First-principles data

formula & functional & remark & result \\
\hline
In$_{0.6875}$Al$_{0.3125}$As$_{0.6875}$Sb$_{0.3125}$/Al$_x$Ga$_{1-x}$Sb (x = 0.375) heterojunction on a (110) GaSb substrate & HSE06 + SOC & - & electron barrier from the first layer into the second 0.779 eV; hole barrier from the first layer into the second -0.335 eV; calculated first layer's gap 0.603 eV; calculated second layer's gap 1.047 eV \\
In0.3125Ga0.6875P/GaP0.5625Sb0.4375 on GaAs(001) & HSE06 + SOC & - & electron barrier from the first layer into the second 0.093 eV; hole barrier from the first layer into the second -0.710 eV; calculated first layer's gap 1.960 eV; calculated second layer's gap 1.343 eV \\
ZnO/Mg0.25Zn0.75O on GaN(10−10) & HSE06 + SOC & - & electron barrier from the first layer into the second 0.321 eV; calculated first layer's gap 2.475 eV; calculated second layer's gap 3.029 eV \\
InAs$_{1-x}$Sb$_x$ (x = 0.875)/In$_x$Al$_{1-x}$Sb (x = 0.9375) heterojunction on a (001) InSb substrate & HSE06 + SOC & a layer has next to no gap & electron barrier from the first layer into the second 0.247 eV; hole barrier from the first layer into the second 0.009 eV; calculated first layer's gap -0.097 eV; calculated second layer's gap 0.160 eV \\
BaSnO$_3$/LaLuO$_3$ heterojunction on a (001) LaLuO$_3$ substrate & a dielectric-dependent hybrid + SOC & this method failed a lab check: barrier for electrons & electron barrier from the first layer into the second 4.577 eV \\
Al$_{0.375}$Ga$_{0.625}$P$_{0.8125}$Sb$_{0.1875}$/GaAs$_{0.75}$P$_{0.125}$Sb$_{0.125}$ heterojunction on a (001) GaAs substrate & HSE06 + SOC & - & electron barrier from the first layer into the second -0.054 eV; hole barrier from the first layer into the second -0.369 eV; calculated first layer's gap 1.608 eV; calculated second layer's gap 1.185 eV \\
Al0.75Ga0.25N/In0.1875Al0.8125N on GaN(0001) & HSE06 + SOC & - & electron barrier from the first layer into the second -0.622 eV; calculated first layer's gap 4.544 eV; calculated second layer's gap 3.668 eV \\
Si$_{0.25}$Ge$_{0.6875}$Sn$_{0.0625}$/Ge heterojunction on a (001) Ge substrate & HSE06 + SOC & - & electron barrier from the first layer into the second -0.025 eV; hole barrier from the first layer into the second -0.090 eV; calculated first layer's gap 0.831 eV; calculated second layer's gap 0.716 eV \\
In$_{0.375}$Al$_{0.4375}$Ga$_{0.1875}$N/In$_x$Al$_{1-x}$N (x = 0.1875) heterojunction on a (0001) In$_{0.1875}$Ga$_{0.8125}$N substrate & HSE06 + SOC & - & electron barrier from the first layer into the second 0.860 eV; calculated first layer's gap 2.471 eV; calculated second layer's gap 3.656 eV \\
Hg$_x$Zn$_{1-x}$Te (x = 0.4375)/MgTe heterojunction on a (110) CdTe substrate & HSE06 + SOC & - & electron barrier from the first layer into the second 1.451 eV; hole barrier from the first layer into the second 0.954 eV; calculated first layer's gap 0.485 eV; calculated second layer's gap 2.891 eV \\
InAs/In$_x$Al$_{1-x}$Sb (x = 0.125) heterojunction on a (001) InAs substrate & HSE06 + SOC & - & electron barrier from the first layer into the second 1.356 eV; hole barrier from the first layer into the second -0.340 eV; calculated first layer's gap 0.300 eV; calculated second layer's gap 1.315 eV \\
GaP/Al$_x$Ga$_{1-x}$P (x = 0.4375) heterojunction on a (110) GaP substrate & HSE06 + SOC & - & electron barrier from the first layer into the second -0.268 eV; hole barrier from the first layer into the second 0.252 eV; calculated first layer's gap 2.218 eV; calculated second layer's gap 2.202 eV \\
In$_x$Ga$_{1-x}$N (x = 0.1875)/In$_x$Al$_{1-x}$N (x = 0.1875) heterojunction on a (0001) GaN substrate & HSE06 + SOC & - & electron barrier from the first layer into the second 0.857 eV; calculated first layer's gap 2.385 eV; calculated second layer's gap 3.668 eV \\
Zn$_{0.3125}$Cd$_{0.6875}$S$_{0.6875}$Te$_{0.3125}$/Hg$_{0.1875}$Zn$_{0.8125}$Se$_{0.8125}$Te$_{0.1875}$ heterojunction on a (001) InP substrate & HSE06 + SOC & - & electron barrier from the first layer into the second 0.011 eV; hole barrier from the first layer into the second -0.001 eV; calculated first layer's gap 1.421 eV; calculated second layer's gap 1.430 eV \\
Al$_x$Ga$_{1-x}$N (x = 0.1875)/In$_x$Ga$_{1-x}$N (x = 0.0625) heterojunction on a (0001) GaN substrate & HSE06 + SOC & - & electron barrier from the first layer into the second -0.386 eV; calculated first layer's gap 3.572 eV; calculated second layer's gap 2.962 eV \\
β-Al$_{1.25}$In$_{0.25}$Ga$_{0.5}$O$_3$/β-(Al$_x$Ga$_{1-x}$)$_2$O$_3$ (x = 0.25) heterojunction on a (001) β-Ga$_2$O$_3$ substrate & a dielectric-dependent hybrid + SOC & - & electron barrier from the first layer into the second -0.285 eV; calculated first layer's gap 5.923 eV; calculated second layer's gap 5.391 eV \\